DFT results

Formula & Space group & Method & Atomic volume [A^3/atom] \\
\hline
silver aluminum gallium telluride Ag$_{4}$AlGa$_{3}$Te$_{8}$ & #8 & GGA-PBEsol & 30 \\